Calculated properties

trigonal MgCd3Zn2S6 (space group P3m1, no. 156) / PBE+D3(BJ) / hole mass (harmonic mean over directions) 0.504 m_e
orthorhombic In2Al2AsSb3 (space group Pmm2, no. 25) / DFT-PBE / hole mass (harmonic mean over directions) 0.078 m_e
rhombohedral yttrium orthoaluminate (space group R32, no. 155), -3% uniaxial deformation along [0001] / DFT-PBE (remark: doubtful) / hole mass (harmonic mean over directions) 1.748 m_e
La2HfGeO7 (space group Cm), at 5 GPa / DFT-PBE (remark: doubtful) / hole mass (harmonic mean over directions) 3.590 m_e
tetragonal SrCaHf2O6 (space group P4/mmm, no. 123) / DFT-PBE (remark: doubtful) / hole mass (harmonic mean over directions) 1.257 m_e
tetragonal K2IBr (space group P4/mmm, no. 123) / r²SCAN+D4 (remark: doubtful) / hole mass (harmonic mean over directions) 0.871 m_e
gamma-Ge3N4 (space group Fd-3m), -1% uniaxial strain along [110] / DFT (LDA) (remark: doubtful) / hole mass (harmonic mean over directions) 0.890 m_e
monoclinic MnZnS2 (space group Cm, no. 8) / PBEsol+U (remark: doubtful) / hole mass (harmonic mean over directions) 0.670 m_e